Calculated properties

With DFT (LDA), we obtain for monoclinic P21/c HfO2 with 6.25% cation-site Sr doping and 3.12% of O sites vacant for charge compensation (lattice-matched to the polar phase's (001) plane under +2% biaxial strain, own minimum-energy orientation, cation disorder from a single Hf30Sr2O62 SQS) (remark: not checked against measurements) an energy relative to the polar orthorhombic Pca2_1 film of -38.4 meV per formula unit.
Calculations on atomic I adsorbed on Si-terminated tetragonal WSi2(112) precovered with 6.4 I per nm² (1.24 nm² cell) with rev-vdW-DF2 (remark: the surface itself rearranges) yield a net charge of the adsorbed species by Bader analysis of -0.30 e, an adsorption-induced work function shift Δφ of -0.13 eV and a highest harmonic wavenumber of the adsorbate of 140 cm^-1.
Calculations on HCHO* → CH2* + O* on Mo(110) already carrying 3.6 × 10¹⁴ PF3/cm² (in-plane cell area 1.12 nm²) with optB88-vdW//rev-vdW-DF2 (remark: the same calculation in rev-vdW-DF2 missed its lab check on clean surfaces' barriers; any barrier to entering the layer is left out) yield an apparent activation barrier, referenced to the gas-phase reactant of -1.99 eV.
Calculations on a surface Co atom (bonded to 9 Co, and to C of the adsorbate; 0.4 Å above the adsorbate-free surface's top heavy atom) beside intact adsorbed 1,3-dimethylimidazol-2-ylidene on bare Co(0001) (coverage 1.19 per nm²) with r²SCAN+rVV10 yield a smallest bond length d(Co–Co) of 2.48 Å, a Co-Co bond length (max) of 2.64 Å and a r(Co_surf–C_ads) of 1.96 Å.